According to DFT (r2SCAN), ZnAlON (Pca21) has a gravimetric heat capacity at constant volume (298 K) of 0.567 J/g·K.

According to r2SCAN+rVV10, CsDyCdTe3 (Cmcm) has a gravimetric heat capacity at constant volume (298 K) of 0.186 J/g·K.

According to r2SCAN+rVV10, FeCH3PO3·H2O (P2_1, #4) has a gravimetric heat capacity at constant volume (298 K) of 0.922 J/g·K.

According to DFT (r2SCAN), Ca3Ga2P4 (C2/c, #15) has a gravimetric heat capacity at constant volume (298 K) of 0.534 J/g·K.

According to DFT (r2SCAN), Ag2AuAlF6 (C2/m, #12) has a gravimetric heat capacity at constant volume (298 K) of 0.383 J/g·K.

At the DFT (r2SCAN) level, Cs2PtF6 (P-3m1, #164) shows a gravimetric heat capacity at constant volume (298 K) of 0.337 J/g·K.

According to r2SCAN+rVV10, Cu2InAlTe4 (I-42m, #121) has a gravimetric heat capacity at constant volume (298 K) of 0.244 J/g·K.

According to DFT (r2SCAN), Mg2GeO4 (Imma, #74) has a gravimetric heat capacity at constant volume (298 K) of 0.667 J/g·K.

According to DFT (r2SCAN), Lu2WO6 (P2/c) has a gravimetric heat capacity at constant volume (298 K) of 0.270 J/g·K.

At the r2SCAN+rVV10 level, Ag3Cr(NH3)6(CN)6·2H2O (P-1, #2) shows a gravimetric heat capacity at constant volume (298 K) of 0.907 J/g·K.

According to DFT (r2SCAN), layered Li2Ti3O7 has a gravimetric heat capacity at constant volume (298 K) of 0.812 J/g·K.

According to r2SCAN+U, MgV5O12 (P1, #1) has a gravimetric heat capacity at constant volume (298 K) of 0.694 J/g·K.

At the DFT (r2SCAN) level, diaspore (AlO(OH)) (Pnma) shows a gravimetric heat capacity at constant volume (298 K) of 0.865 J/g·K.

According to DFT (r2SCAN), hexagonal Eu(OH)3 (remark: Force constants that were fitted to randomly displaced supercells do give a clearly imaginary mode, which these waves may have missed) has a gravimetric heat capacity at constant volume (298 K) of 0.556 J/g·K.

At the DFT (r2SCAN) level, Ag2BiAlS4 (Pmn2_1, #31) shows a gravimetric heat capacity at constant volume (298 K) of 0.315 J/g·K.

At the DFT (r2SCAN) level, SrCaSn2O6 (Pmn2_1, #31) shows a gravimetric heat capacity at constant volume (298 K) of 0.432 J/g·K.